First-principles data

According to r²SCAN, the (100) surface of YVGe (P4/nmm) (9.6 Å film) (remark: doubtful) has a magnetic moment of 0.06 Bohr magnetons per atom. According to r²SCAN, Pb substituting for In (site 2 of 2) in CdIn2Se4 (Fmm2) (1 in 8) has a substitutional energy of 1.42 eV. According to GGA-PBEsol, Au substituting for Pb in RbPbAs (P63mc) (1 in 8) (remark: doubtful: the moment doesn't fit the electron count, so bands are partly filled on this k-mesh) has a cell spin magnetic moment of 0.553 μ_B and a highest spin magnetic moment among all atomic sites of 0.076 μ_B. According to r²SCAN, Ca substituting for La in KLaO₆Ti₂ (Imm2) (1 in 4) has a cell parameter a of 5.515 Å, a cell parameter along the b axis of 7.782 Å, a length of lattice vector c of 5.526 Å, an average distance from the dopant site to its 12 nearest neighbors of 2.782 Å and a lattice volume change on a per-atom basis of -0.365 %. According to HSE, Fe₄GaHf₅ (P4/mmm) has a computed band gap of 0.00 eV. At the GGA-PBEsol level, the (110) surface of Mg4AgGa5 (P4/mmm) (4.2 Å film) (remark: doubtful) shows a work function Φ of 3.75 eV. At the r²SCAN level, S substituting for As (site 1 of 3) in AlAs₆Ga₂In₃ (P1) (1 in 18) (remark: doubtful) shows a substitutional energy of 0.21 eV. At the PBEsol+D3 level, the (001) surface of Ga-III (I4/mmm) (11.2 Å film) (remark: doubtful) shows a density of electronic states g(E) within roughly 0.2 eV on either side of the Fermi level of 0.319 states/eV per atom. According to r2SCAN+SOC, P substituting for As in AsS₂Sc₃ (P-3m1) (1 in 4) has a density of electronic states g(E) within roughly 0.4 eV on either side of the Fermi level of 0.437 states/eV per atom. According to r²SCAN, Cu substituting for Ag (site 1 of 3) in Ba2Ag4Ga3Al (C222) (1 in 12) (remark: doubtful: it includes the strain energy of another functional's geometry) has a substitutional energy of 0.12 eV. According to HSE, Cu substituting for Cd in wurtzite CdSe (P63mc) (1 in 18) (remark: doubtful: it includes the strain energy of another functional's geometry) has a substitutional energy of 2.05 eV. According to HSE, Cu substituting for Ni in Ni3N (P6322) (1 in 18) has a density of electronic states g(E) within roughly 0.4 eV on either side of the Fermi level of 0.326 states/eV per atom.